Calculated properties

r2SCAN+rVV10 with HSE06 band edges predicts that a Cd-on-Zn antisite in Cd2Se3Zn in Imm2 (Δμ at the growth limit of lowest defect ΔH_f) has a ΔH_f (E_F = E_VBM + E_g/2) of 0.02 eV.
r2SCAN with HSE06 band edges gives a Cu-on-Zn antisite in stannite-type copper zinc germanium sulfide (Δμ at the growth limit of lowest defect ΔH_f) a ΔH_f (E_F = E_VBM + E_g/2) of 0.00 eV.
r2SCAN with HSE06 band edges predicts that a Ce-for-Bi substitution in tetragonal scheelite BVO (Δμ at the growth limit of lowest defect ΔH_f) has a ΔH_f (E_F = E_VBM + E_g/2) of -0.03 eV.
r2SCAN with HSE06 band edges predicts that a Cl-for-O substitution in SrY2O4 (strontium yttrium oxide) in Fd-3m (Δμ at the growth limit of lowest defect ΔH_f) (remark: further charges may be stable) has a ΔH_f (E_F = E_VBM + E_g/2) of -0.33 eV.
r2SCAN+rVV10 with HSE06 band edges gives Y on Cd's site in AgCdInS3 in Cm (in the growth that favours it most) a ΔH_f (E_F = E_VBM + E_g/2) of 1.24 eV.
r2SCAN with HSE06 band edges gives Dy vacancy in Ba2DySbO6 in Fm-3m (in the growth that favours it most) (remark: further charges may be stable) a ΔH_f (E_F = E_VBM + E_g/2) of -0.42 eV.
r2SCAN with HSE06 band edges gives the S self-interstitial in Cu3S4Sb in Pmn2_1 (Δμ at the growth limit of lowest defect ΔH_f) (remark: further charges may be stable) a ΔH_f (E_F = E_VBM + E_g/2) of 1.48 eV.
r2SCAN with HSE06 band edges predicts that a F-for-O substitution in SrMoO4 (strontium molybdate) in P2_1/c (site 4e, (x, y, z) = (0.34, 0.6, 0.01), μ limit with the lowest defect E_form) (remark: further charges may be stable) has a ΔH_f (E_F = E_VBM + E_g/2) of 0.34 eV.